{"compound": "an O vacancy with added S near the interface of amorphous Al2O3 on β-Ga2O3(-201)", "system": "1.1 Å into the amorphous Al2O3 from interface 1", "method": "HISS", "remark": "one site in one model; not checked against measurements", "binding energy of S relative to a free S atom (positive if bound), charge state +1 before and after binding [eV]": 3.50, "binding energy of S relative to a free S atom (positive if bound), charge state 0 before and after binding [eV]": 5.43, "binding energy (positive if bound) relative to a free S atom (Fermi level at the CBM of β-Ga2O3) [eV]": 5.43}
{"compound": "extra S atom at the dangling bond of a Si atom bound to three C atoms near the interface of SiO2 on the (0001) and (000-1) faces of 4H-SiC", "system": "in the 4H-SiC, 0.8 Å away from interface 1 with SiO2, Si face (0001)", "method": "HSE06", "remark": "one site in one model; the site was built around H, so may be tight; a lower structure may be missing; the passivant also bonds to other atoms; its depth differs with its charge; not checked against measurements", "binding energy of S relative to a free S atom (positive if bound), charge state +1 before and after binding [eV]": 1.66, "energy gained on binding a free S atom with the Fermi level at the top of the 4H-SiC valence band [eV]": 1.66}
{"compound": "an O vacancy with added S near the interface of amorphous Al2O3 on amorphous SiO2", "system": "0.6 Å into the amorphous Al2O3 from interface 1", "method": "HSE06", "remark": "one site in one model; not checked against measurements", "binding energy of S relative to a free S atom (positive if bound), charge state +1 before and after binding [eV]": 3.34, "binding energy of S relative to a free S atom (positive if bound), charge state 0 before and after binding [eV]": 4.12, "binding energy of S relative to a free S atom (positive if bound), Fermi level at midgap of amorphous Al2O3 [eV]": 4.12, "binding energy of S relative to a free S atom (positive if bound), Fermi level at the CBM of amorphous Al2O3 [eV]": 4.12}
{"compound": "defect complex of an oxygen vacancy and an added sulfur atom near the a-HfO2/a-In2O3 heterointerface", "system": "distance from interface 1 into the amorphous HfO2: 0.0 Å", "method": "HISS", "remark": "one site in one model; a lower state of another sort isn't counted; a lower structure may be missing; not checked against measurements", "binding energy of S relative to a free S atom (positive if bound), charge state +2 before and after binding [eV]": 1.82, "binding energy of S relative to a free S atom (positive if bound), Fermi level at the CBM of amorphous In2O3 [eV]": 3.42}
{"compound": "defect complex of an oxygen vacancy and an added sulfur atom near the a-HfO2/a-SiO2 heterointerface", "system": "distance from interface 1 into the amorphous HfO2: 0.3 Å", "method": "r2SCAN", "remark": "one site in one model; a lower structure may be missing; includes a wider rearrangement of the stack; not checked against measurements", "binding energy of S relative to a free S atom (positive if bound), charge state +2 before and after binding [eV]": 1.87}